Relaxed structures from a DFT study of Cu(acac)2 adsorbed on Al-terminated θ-CuAl2(001) precovered with 10.9 O per nm²

They can include metastable forms and reference structures, such as a clean host or a free molecule. Learned potentials proposed many of the starting structures, and made any amorphous part.

A slab (Al80C10Cu31H14O24), relaxed in rev-vdW-DF2 with the first 60 atoms held:
159
Lattice="13.5152 0 0 0 13.5152 0 0 0 25" pbc="T T F"
Al 2.275 0.068 6
Al 5.474 0.428 6
Al 13.447 2.275 6
Al 3.131 2.635 6
Al 7.681 2.771 6
Al 10.88 3.131 6
Al 5.338 4.978 6
Al 8.537 5.338 6
Al 13.087 5.474 6
Al 2.771 5.834 6
Al 10.744 7.681 6
Al 0.428 8.041 6
Al 4.978 8.177 6
Al 8.177 8.537 6
Al 2.635 10.384 6
Al 5.834 10.744 6
Al 10.384 10.88 6
Al 0.068 11.24 6
Al 8.041 13.087 6
Al 11.24 13.447 6
Cu 0 0 7.218
Cu 9.461 1.352 7.218
Cu 5.406 2.703 7.218
Cu 1.352 4.055 7.218
Cu 10.812 5.406 7.218
Cu 6.758 6.758 7.218
Cu 2.703 8.109 7.218
Cu 12.164 9.461 7.218
Cu 8.109 10.812 7.218
Cu 4.055 12.164 7.218
Al 3.987 0.924 8.435
Al 7.186 1.284 8.435
Al 11.736 1.419 8.435
Al 1.419 1.779 8.435
Al 9.393 3.627 8.435
Al 12.591 3.987 8.435
Al 3.627 4.122 8.435
Al 6.826 4.482 8.435
Al 1.284 6.33 8.435
Al 4.482 6.69 8.435
Al 9.033 6.826 8.435
Al 12.232 7.186 8.435
Al 6.69 9.033 8.435
Al 9.889 9.393 8.435
Al 0.924 9.529 8.435
Al 4.122 9.889 8.435
Al 12.096 11.736 8.435
Al 1.779 12.096 8.435
Al 6.33 12.232 8.435
Al 9.529 12.591 8.435
Cu 0 0 9.653
Cu 9.461 1.352 9.653
Cu 5.406 2.703 9.653
Cu 1.352 4.055 9.653
Cu 10.812 5.406 9.653
Cu 6.758 6.758 9.653
Cu 2.703 8.109 9.653
Cu 12.164 9.461 9.653
Cu 8.109 10.812 9.653
Cu 4.055 12.164 9.653
Al 7.808 3.155 10.613
Al 5.18 4.951 10.658
Al 5.345 0.41 10.814
Al 13.172 5.574 10.826
Al 5.807 10.724 10.827
Al 10.316 10.973 10.821
Al 10.942 3.186 10.853
Al 10.772 7.688 10.851
Al 4.961 8.12 10.876
Al 8.084 8.562 10.945
Al 2.712 10.33 10.942
Al 13.479 11.289 10.922
Al 8.027 13.118 10.922
Al 11.243 0.126 10.982
Al 0.127 2.23 11.035
Al 8.747 5.678 10.975
Al 2.677 5.841 10.954
Al 0.57 8.303 11.004
Al 2.194 13.454 10.961
Al 3.307 2.553 11.474
Cu 9.304 1.561 11.974
Cu 6.714 6.56 11.983
Cu 8.05 10.776 11.985
Cu 1.395 4.099 12.057
Cu 11.016 5.461 12.096
Cu 12.003 9.506 12.074
Cu 4.066 12.132 12.128
Cu 13.414 13.497 12.086
Cu 2.903 7.912 12.234
Cu 6.762 1.822 12.282
O 3.531 2.018 13.312
Al 7.216 4.236 13.321
Al 6.348 12.085 13.28
Al 10.205 3.413 13.584
O 6.137 5.602 13.676
Al 1.352 6.031 13.692
Al 9.413 6.337 13.743
Al 1.183 9.143 13.679
Al 4.475 9.688 13.672
Al 2.068 11.649 13.676
Al 3.803 0.294 13.828
Al 13.345 3.505 13.872
Al 12.271 6.629 13.947
Al 11.282 0.774 14.035
Al 4.812 6.747 13.99
O 8.515 7.897 14.032
O 11.409 10 13.979
Al 9.05 11.697 13.969
Al 12.279 11.66 13.973
O 9.557 1.668 14.125
Al 7.255 9.306 14.063
O 0.456 10.832 14.078
O 11.79 2.643 14.179
O 8.838 4.582 14.185
O 0.331 7.6 14.16
O 5.629 8.323 14.245
O 10.6 12.552 14.154
Al 0.73 0.714 14.264
Cu 5.685 2.539 14.271
Al 2.662 3.364 14.313
O 2.805 10.065 14.34
O 5.902 10.682 14.314
O 7.691 12.874 14.307
Al 7.829 1.14 14.422
Al 10.034 8.946 14.443
O 13.274 5.205 14.453
O 2.211 13.245 14.585
O 10.798 7.292 14.734
O 1.085 2.445 14.758
O 2.534 5.216 14.844
O 12.742 13.445 14.871
O 8.786 10.18 14.95
O 4.985 0.28 15.265
O 4.113 3.154 15.437
C 3.595 6.061 15.511
H 2.38 7.899 15.584
H 3.811 11.48 16.145
O 7.713 1.329 16.212
C 2.886 7.192 16.252
C 5.095 13.175 16.418
C 4.478 3.925 16.524
C 4.299 5.254 16.533
H 3.628 7.777 16.819
C 3.964 12.301 16.864
H 3.024 12.872 16.889
H 2.14 6.787 16.958
C 7.365 0.554 17.194
H 6.05 2.702 17.309
C 6.206 13.29 17.267
H 4.654 5.799 17.41
C 5.105 3.156 17.639
H 4.161 11.868 17.851
H 9.309 0.22 18.006
H 4.442 2.338 17.966
H 6.119 12.708 18.184
C 8.321 0.567 18.35
H 5.31 3.81 18.496
H 8.458 1.604 18.695
H 7.988 13.459 19.186
